With PET-OMAD-S (machine-learned potential), we obtain for a neutral Mg-on-In antisite in Mg3ZnIn2 (#123) (24-atom cell, from the pure elements) a formation enthalpy of 0.10 eV. With r²SCAN+SOC, we obtain for a neutral Se vacancy defect (site 3 of 4) in NaTi5Se8 (#12) (28-atom cell, from the pure elements) (remark: doubtful: it includes the strain energy of another functional's geometry) a formation enthalpy of 3.54 eV.